Q: What does ωB97M-V//r2SCAN+rVV10 give for the reaction SiH3CH3(g) + H* → SiH2CH3* + H2(g) (exchange with a surface group; the two bonds swap partners) at a surface Ge atom on H-covered Ge(111) (1.25 nm² cell) (remark: not checked against measurements)?
A: The activation barrier (from the adsorbed state) is 2.60 eV, the transition-state energy (relative to the separated reactants) is 2.38 eV, the reverse barrier (from the adsorbed products) is 2.73 eV and the overall barrier (largest rise from any state to a later one, desorption included) is 2.60 eV.

Q: What does RPBE//r2SCAN+rVV10 give for the reaction (O)2Zr(NMe2)2* + H2O → (O)2Zr(NMe2)(OH)* + HNMe2 (co-reactant's ligand exchange; following O-H* + Zr(NMe2)4 → O-Zr(NMe2)3* + HNMe2 and then O-H* + O-Zr(NMe2)3* → (O)2Zr(NMe2)2* + HNMe2; the grafted Zr is bonded to two O and one OH of the surface) on a-SiO2 slab with a surface OH concentration of 4.1 per nm² (slab area 1.45 nm² per cell) (remark: r2SCAN+rVV10 missed its lab check on barriers; a barrierless path may exist; one patch of a glass that a learned potential made)?
A: The activation barrier (from the adsorbed state) is 0.77 eV, the transition-state energy (relative to the separated reactants) is 0.32 eV, the reverse barrier (from the adsorbed products) is 1.72 eV and the overall barrier (largest rise from any state to a later one, desorption included) is 0.77 eV.

Q: What does HSE06-D3(BJ)//r2SCAN+rVV10 give for the reaction N2H4(g) → NH2* + NH2* (dissociative adsorption; NH2 goes to the Ga atom and NH2 to the N atom) at two top atoms that face each other across a trough (bare Ga and bare N) on clean GaN (10-10) (periodic surface cell, 1.32 nm²) (remark: r2SCAN+rVV10 missed its lab check on barriers)?
A: The activation barrier (from the adsorbed state) is 2.80 eV, the transition-state energy (relative to the separated reactants) is 0.70 eV and the reverse barrier is 2.29 eV.

Task: estimate the HSE06-D3(BJ)//r2SCAN+rVV10 with a ωB97M-V cluster correction result for the etch step (*N)2(*NH)Si(OH) + HF(g) + H2O(g) → (*N)(*NH)SiF(OH) + *NH + H2O(g) (HF breaking the Si-N back bond (to *N), with H2O as the proton's relay) on β-Si3N4(0001) with surface group densities of 6.0 nm⁻² for OH and 6.0 nm⁻² for NH (supercell cross-section 1.50 nm²) (remark: r2SCAN+rVV10 missed its lab check on barriers; a higher saddle may lie on the way; the saddle covers only a later part of the step; the surface is metastable, as it has a lower form).
Answer: activation barrier (from the adsorbed state) 1.37 eV, transition-state energy (relative to the separated reactants) 0.23 eV and overall barrier (largest rise from any state to a later one, desorption included) 1.37 eV

Task: estimate the HSE06-D3(BJ)//r2SCAN+rVV10 result for the ligand transfer F* + Al(CH3)3 → CH3* + AlF(CH3)2, which hands CH3 to a top Sc atom (originally bonded to 5 F; already with 1 CH3 in place of as many F) on ScF3(100) at its fivefold site (1.62 nm² cell) (remark: r2SCAN+rVV10 missed its lab check on barriers; a higher saddle may lie on the way; a lower path may exist; the barrier may be largely the molecule's release from another site; the saddle may be that of another motion).
Answer: activation barrier (from the adsorbed state) 1.42 eV, transition-state energy (relative to the separated reactants) -0.36 eV, reverse barrier (from the adsorbed products) 0.36 eV and overall barrier (largest rise from any state to a later one, desorption included) 3.19 eV

Q: What does RPBE//r2SCAN+rVV10 give for the reaction InCH3(g) + NH2* → NH(InH(CH3))* (insertion in a surface bond) at a surface In atom on H/InN(0001), with the reaction site excluded from the H coverage (three out of four top-layer atoms carry H, as does an In next to the site, 1.30 nm² simulation cell) (remark: not checked against measurements; a higher saddle may lie on the way; the path was followed in a higher electronic state; the surface rearranged as it relaxed)?
A: The activation barrier (from the adsorbed state) is 2.20 eV, the transition-state energy (relative to the separated reactants) is 0.51 eV and the reverse barrier is 0.65 eV.

Task: estimate the RPBE//r2SCAN+rVV10 result for the reaction O-Ti(NEtMe)3* + H2O → O-Ti(NEtMe)2(OH)* + HNEtMe (co-reactant's ligand exchange; following O-H* + Ti(NEtMe)4 → O-Ti(NEtMe)3* + HNEtMe; the grafted Ti is bonded to one O of the surface) on hydroxylated (001) surface of anatase TiO2, bearing 4.7 terminal OH groups per square nanometre (periodic surface cell, 1.28 nm²) (remark: r2SCAN+rVV10 missed its lab check on barriers; a barrierless path may exist; a higher saddle may lie on the way; the saddle covers only a later part of the step; the starting surface has a lower form).
Answer: activation barrier (from the start of the path) 0.01 eV, transition-state energy (relative to the separated reactants) -0.14 eV and overall barrier (largest rise from any state to a later one, desorption included) 0.21 eV

Q: What does RPBE//r2SCAN+rVV10 give for the etch step (*P)2(*PCl)GaCl → the surface without it + GaCl(g) (GaCl leaving; once the site has reacted with 1 Cl2) on unpassivated GaP(110) surface (1.25 nm^2 surface supercell) (remark: not checked against measurements; it's only for a move to another site; the saddle may be that of another motion)?
A: The activation barrier is 2.54 eV, the reverse barrier (from the adsorbed products) is 1.28 eV and the overall barrier (largest rise from any state to a later one, desorption included) is 2.54 eV.

Task: estimate the rev-vdW-DF2//r2SCAN+rVV10 result for the reaction C2H5* + H* → C2H6(g) (recombinative desorption) at two bonded surface atoms (In-C2H5 and Sb-H) on otherwise clean (110)-oriented InSb surface (periodic surface cell, 1.80 nm²) (remark: r2SCAN+rVV10 missed its lab check on barriers).
Answer: activation barrier 1.16 eV and reverse barrier (from the adsorbed products) 2.12 eV

Task: estimate the r2SCAN+rVV10 result for the reaction O-Zr(C5H5)(NMe2)2* → O-ZrH(C5H5)(NMe2)* + MeN=CH2 (β-hydride elimination; following O-H* + ZrCp(NMe2)3 → O-Zr(C5H5)(NMe2)2* + HNMe2; the grafted Zr is bonded to two O of the surface) on hydroxylated monoclinic ZrO2(-111), with 4.5 bridging OH per nm² (1.33 nm² cell) (remark: not checked against measurements; a lower path may exist; the saddle may be that of another motion).
Answer: activation barrier 2.30 eV and reverse barrier (from the adsorbed products) 1.33 eV

Task: estimate the RPBE//r2SCAN+rVV10 result for the reaction AlMe3 → AlMe2* + Me* (dissociative adsorption) on adsorbate-free Nb(110) (periodic surface cell, 1.23 nm²) (remark: r2SCAN+rVV10 missed its lab check on barriers).
Answer: activation barrier (from the adsorbed state) 0.08 eV, transition-state energy (relative to the separated reactants) -0.48 eV and reverse barrier 0.55 eV

Task: estimate the HSE06-D3(BJ)//r2SCAN+rVV10 result for the reaction N-AlMe(OiPr)* + NH2 → N-Al(NH2)(OiPr)* + Me (ligand's substitution by a radical; following N-H* + AlMe2(OiPr) → N-AlMe(OiPr)* + CH4; the grafted Al is bonded to one N and one NH2 of the surface) on AlN(10-10) with full NH2 coverage of the surface Al sites and full H coverage of the surface N sites (one per site) (periodic surface cell, 0.93 nm²) (remark: not checked against measurements).
Answer: activation barrier (from the adsorbed state) 1.27 eV, transition-state energy (relative to the separated reactants) 0.90 eV and reverse barrier (from the adsorbed products) 2.30 eV